[HSE06 on r²SCAN geometries] amorphous indium gallium oxide with an atomic In:Ga ratio of 1:5, Ga atom (bonded to 4 O; 2.63 Å from the defect) at interstitial H (charge +1; as a hydroxyl; nearest metals Ga at 2.4 Å, Ga at 2.6 Å, Ga at 2.7 Å, In at 2.8 Å and In at 2.9 Å) (remark: such values missed their lab check; a learned potential made the glass): C_Q (e²qQ/h) of ⁷¹Ga = 12.8 MHz
[LAK on r²SCAN geometries] amorphous phase of In-Ga-Zn-O with 1:4:1 cation stoichiometry, Ga atom (bonded to 4 O; 2.69 Å from the defect) at an O vacancy holding one H (charge -1; as H on metal; the missing O was bonded to 2 Ga and 1 Zn; nearest metals Ga at 1.5 Å, Ga at 1.5 Å, Zn at 2.1 Å, Zn at 3.5 Å and Zn at 3.6 Å) (remark: such values missed their lab check; a learned potential made the glass; metals trap two of the electrons, and in HSE06 such forms are almost never as stable as charge +1): C_Q (e²qQ/h) of ⁷¹Ga = 21.8 MHz
[LAK on r²SCAN geometries] amorphous gallium zinc oxide with an atomic Ga:Zn ratio of 5:1, Ga atom (with a share of the trapped electrons; neighbours O at 1.87, 1.99 and 2.01 Å; nearest metal Ga at 2.53 Å; 1.18 Å from the defect) at an O vacancy with one H 2.0 Å away (charge -1; as H on metal; the missing O was bonded to 3 Ga; the metals nearest to the vacant site are Ga at 1.2 Å, Ga at 1.5 Å, Ga at 2.9 Å, Ga at 3.3 Å and Ga at 3.5 Å) (remark: such values missed their lab check; a learned potential made the glass; metals trap two of the electrons; includes a lasting rearrangement of the glass): C_Q (e²qQ/h) of ⁷¹Ga = 30.2 MHz, ηQ = 0.82
[HSE06 on r²SCAN geometries] amorphous phase of In-Ga-Zn-O with 1:2:1 cation stoichiometry, Ga atom (bonded to 4 O; 3.07 Å from the defect) at an O vacancy holding one H (charge -1; as H on metal; the missing O was bonded to 1 In, 1 Ga and 1 Zn; nearest metals In at 1.6 Å, Zn at 1.9 Å, Ga at 2.1 Å, Ga at 3.1 Å and Ga at 3.3 Å) (remark: such values missed their lab check; a learned potential made the glass; it may ionize in a larger cell; metals trap two of the electrons, and in HSE06 such forms are almost never as stable as charge +1; includes a lasting rearrangement of the glass; the sign means little, as η is near 1): C_Q (e²qQ/h) of ⁷¹Ga = -20.9 MHz
[LAK on r²SCAN geometries] amorphous phase of In-Ga-Zn-O with 2:3:1 cation stoichiometry, Ga atom (bonded to 4 O at 1.83 to 1.89 Å), pristine structure from quench run 4 (remark: such values missed their lab check; a learned potential made the glass): C_Q (e²qQ/h) of ⁷¹Ga = 11.7 MHz
[HSE06 on r²SCAN geometries] amorphous phase of In-Ga-Zn-O with 1:1:2 cation stoichiometry, Ga atom (neighbours O at 1.87, 1.89, 1.91 and 2.17 Å; H at 1.69 Å; nearest metal Zn at 2.93 Å; 1.69 Å from the defect) at an O vacancy with one H 2.4 Å away (charge -1; as H on metal; the missing O was bonded to 1 In, 1 Ga and 2 Zn; the metals nearest to the vacant site are Zn at 1.5 Å, Zn at 1.6 Å, In at 2.0 Å, Ga at 3.0 Å and Ga at 3.6 Å) (remark: such values missed their lab check; a learned potential made the glass; it may ionize in a larger cell; metals trap two of the electrons, and in HSE06 such forms are almost never as stable as charge +1; includes a lasting rearrangement of the glass): C_Q (e²qQ/h) of ⁷¹Ga = 15.7 MHz, ηQ = 0.58
[r²SCAN with semicore states] am-Ga2O3, Ga atom (bonded to 4 O at 1.83 to 1.86 Å), pristine structure from quench run 7 (remark: such values missed their lab check; a learned potential made the glass): C_Q (e²qQ/h) of ⁷¹Ga = 15.8 MHz
[HSE06 on r²SCAN geometries] low-density amorphous InGaZnO4 (4.75 g/cm³), Ga atom (bonded to 4 O; 3.39 Å from the defect) at an O vacancy holding two H (charge 0; as two H on metals; the missing O was bonded to 1 In and 3 Zn; nearest metals Zn at 1.8 Å, In at 1.9 Å, Zn at 2.0 Å, Zn at 3.2 Å and Zn at 3.2 Å) (remark: such values missed their lab check; a learned potential made the glass; includes a lasting rearrangement of the glass): C_Q (e²qQ/h) of ⁷¹Ga = 15.5 MHz
[HSE06 on r²SCAN geometries] amorphous In-Ga oxide (In:Ga = 1:2), Ga atom (bonded to 4 O; 3.10 Å from the defect) at an O vacancy (charge +2; the missing O was bonded to 3 Ga; nearest metals Ga at 2.2 Å, Ga at 2.6 Å, Ga at 2.6 Å, Ga at 3.1 Å and Ga at 3.2 Å) (remark: such values missed their lab check; a learned potential made the glass; includes a lasting rearrangement of the glass): C_Q (e²qQ/h) of ⁷¹Ga = 27.9 MHz
[LAK on r²SCAN geometries] amorphous gallium zinc oxide with an atomic Ga:Zn ratio of 2:1, Ga atom (bonded to 4 O; 3.57 Å from the defect) at interstitial H (charge +1; as a hydroxyl; nearest metals Ga at 2.4 Å, Ga at 2.6 Å, Zn at 2.6 Å, Ga at 2.6 Å and Zn at 3.2 Å) (remark: such values missed their lab check; a learned potential made the glass): C_Q (e²qQ/h) of ⁷¹Ga = -14.4 MHz
[r²SCAN with semicore states] amorphous phase of In-Ga-Zn-O with 1:3:6 cation stoichiometry, Ga atom (bonded to 4 O at 1.83 to 1.89 Å), pristine structure from quench run 7 (remark: such values missed their lab check; a learned potential made the glass): C_Q (e²qQ/h) of ⁷¹Ga = 8.9 MHz
[LAK on r²SCAN geometries] amorphous phase of In-Ga-Zn-O with 1:1:4 cation stoichiometry, Ga atom (bonded to 4 O at 1.83 to 1.88 Å) (the lower in coupling of 2 such), pristine structure from quench run 5 (remark: such values missed their lab check; a learned potential made the glass): C_Q (e²qQ/h) of ⁷¹Ga = 12.2 MHz
[LAK on r²SCAN geometries] amorphous gallium zinc oxide with an atomic Ga:Zn ratio of 1:1, Ga atom (bonded to 5 O at 1.82 to 2.28 Å), pristine structure from quench run 3 (remark: such values missed their lab check; a learned potential made the glass): C_Q (e²qQ/h) of ⁷¹Ga = -29.6 MHz
[LAK on r²SCAN geometries] amorphous In-Ga-Zn oxide (In:Ga:Zn = 1:3:2), Ga atom (bonded to 4 O; 3.05 Å from the defect) at an O vacancy holding one H (charge -1; as H on metal; the missing O was bonded to 2 Ga and 1 Zn; nearest metals Ga at 1.5 Å, Ga at 1.7 Å, Zn at 2.3 Å, Ga at 3.2 Å and Ga at 3.3 Å) (remark: such values missed their lab check; a learned potential made the glass; metals trap two of the electrons, and in HSE06 such forms are almost never as stable as charge +1): C_Q (e²qQ/h) of ⁷¹Ga = -20.1 MHz
[r2SCAN] amorphous phase of In-Ga-Zn-O with 10:1:1 cation stoichiometry, Ga atom (with a share of the trapped electrons; neighbours O at 1.82, 1.85 and 1.88 Å; nearest metal In at 2.69 Å; 4.02 Å from the defect) at interstitial H (charge -1; as a hydroxyl; nearest metals In at 2.6 Å, In at 2.6 Å, In at 2.8 Å, In at 2.9 Å and Zn at 2.9 Å) (remark: such values missed their lab check; a learned potential made the glass; metals trap two of the electrons, and in HSE06 such forms are almost never as stable as charge +1; includes a lasting rearrangement of the glass): C_Q (e²qQ/h) of ⁷¹Ga = 15.4 MHz, ηQ = 0.29
[LAK on r²SCAN geometries] amorphous In-Ga-Zn oxide (In:Ga:Zn = 3:1:1), Ga atom (bonded to 4 O; 3.74 Å from the defect) at an O vacancy (charge 0; the missing O was bonded to 2 In and 2 Zn; nearest metals Zn at 1.4 Å, Zn at 1.5 Å, In at 2.4 Å, In at 2.6 Å and Zn at 3.6 Å) (remark: such values missed their lab check; a learned potential made the glass): C_Q (e²qQ/h) of ⁷¹Ga = 10.9 MHz
[r2SCAN] amorphous phase of In-Ga-Zn-O with 3:2:1 cation stoichiometry, Ga atom (with a share of the trapped electrons; neighbours O at 1.88, 1.90 and 1.91 Å; nearest metal In at 2.68 Å; 1.76 Å from the defect) at an O vacancy (charge 0; the missing O was bonded to 1 In, 2 Ga and 1 Zn; nearest metals Ga at 1.8 Å, In at 1.8 Å, Zn at 2.5 Å, Ga at 2.5 Å and Ga at 3.5 Å) (remark: such values missed their lab check; a learned potential made the glass): C_Q (e²qQ/h) of ⁷¹Ga = -14.4 MHz, ηQ = 0.39
[r2SCAN] amorphous phase of In-Ga-Zn-O with 2:1:3 cation stoichiometry, Ga atom (bonded to 4 O; 3.39 Å from the defect) at interstitial H (charge +1; as a hydroxyl; nearest metals Zn at 2.4 Å, In at 2.7 Å, In at 2.7 Å, Zn at 2.9 Å and Zn at 3.0 Å) (remark: such values missed their lab check; a learned potential made the glass): C_Q (e²qQ/h) of ⁷¹Ga = -10.0 MHz, ηQ = 0.75